| Compound | Space group | Method | Remark | Energy of mixing from Be5ZnO6 and Be5CdO6 in the Cm structure [meV/atom] |
|---|---|---|---|---|
| CdZnBe10O12 | P1 | r2SCAN+rVV10 | doubtful: it includes the strain energy of another functional's geometry | 8.079 |